DFT results

Formula  Space group  Case  Theory  Remark  Result
MgAgCl3  P-31m  +2.4% biaxial strain in the (11-20) plane, other dimensions held  PBEsol  -  static ε_r 6.5
Ge₂BiSbSe₅  Cm  -  r2SCAN  -  volume per atom 27.6 Å^3/atom
Na₄H₄TeS₃  Cm  -  BLYP+D3  -  heat of formation -0.73 eV atom⁻¹
SnGeO₄  Pmmm  -  HISS  -  minimum optical phonon frequency ω_min at the Γ point (imaginary modes negative) 94.76 cm-1
TiNb₃CN₃  Pm3̄m  -  LAK  doubtful: the pseudopotential, basis or grid may have caused an error  volume per atom 11.1 Å^3/atom
NaZnAsO₄  I4̄  +2% [100] uniaxial strain, lateral dimensions fixed  HSE06  -  calculated band-gap energy 4.92 eV
Mg₆NiPtPd₄ intermetallic  I4/mmm  +1.6% [001] uniaxial strain, lateral dimensions fixed  PBEsol  without LO-TO splitting  top zone-centre optical mode 324 cm-1
YCd2SbO6  R3  -  PBEsol  -  bulk elastic modulus 155 GPa
ZrHf₂O₆ (zirconium hafnium oxide)  Cm  -  OFR2  -  CBM effective mass 2.22 m0
Zr₂VSi₂ (zirconium vanadium silicide)  P4/mbm  -  HSE06  -  density of electronic states g(E) within roughly 0.2 eV on either side of the Fermi level 0.362 states/eV per atom
CdGa4P4Se  R3m  -  r2SCAN  -  minimum optical phonon frequency ω_min at the Γ point (imaginary modes negative) 37.36 cm-1
Zn2Ga2Sn  P-3m1  -  PBEsol  -  heat of formation 0.09 eV atom⁻¹